Within HSE06, Mn at an interstitial site (Mn_{i}) in germanium (Ge) is found to have a Mn–Ge nearest-neighbour bond length for charge +2 of 2.55 Å and a Mn–Ge nearest-neighbour bond length for charge +1 of 2.48 Å. Mn on the Si site (Mn_{Si}) in zincblende GeSi was studied in HSE06, where its Mn–Ge nearest-neighbour bond length for charge 0 equals 2.47 Å, its off-centre displacement of the Mn atom at charge 0 equals 0.06 Å, its Mn–Ge nearest-neighbour bond length for charge -1 equals 2.44 Å, its off-centre displacement of the Mn atom at charge -1 equals 0.07 Å, its Mn–Ge nearest-neighbour bond length for charge -2 equals 2.42 Å and its off-centre displacement of the Mn atom at charge -2 equals 0.11 Å.